Computed values

ZrNa2TeO6 [R-3]; PBEsol (remark: without LO-TO splitting); highest zone-center phonon frequency: 838 cm-1
AuPtLaSi2 [P4/nmm]; PBEsol (remark: without LO-TO splitting); highest zone-center phonon frequency: 357 cm-1
HgRbBr3 [C2/m]; PET-OMat-S (machine-learned potential) (remark: without LO-TO splitting); highest zone-center phonon frequency: 176 cm-1
Bi4Sb2Se4Te5 [Cm]; SevenNet-0+D3(BJ) (machine-learned potential) (remark: without LO-TO splitting); highest zone-center phonon frequency: 172 cm-1
CoMn3 [I4/mmm]; PBEsol (remark: doubtful; without LO-TO splitting); highest zone-center phonon frequency: 282 cm-1
Pb2MgS3 [P-3m1]; PET-MAD-S 1.6 (machine-learned potential) (remark: without LO-TO splitting); highest zone-center phonon frequency: 286 cm-1
NiPd2 [Immm]; PBEsol (remark: without LO-TO splitting); highest zone-center phonon frequency: 223 cm-1
HgZn4S3Te2 [R3m]; SevenNet-l3i5 (machine-learned potential) (remark: without LO-TO splitting); highest zone-center phonon frequency: 299 cm-1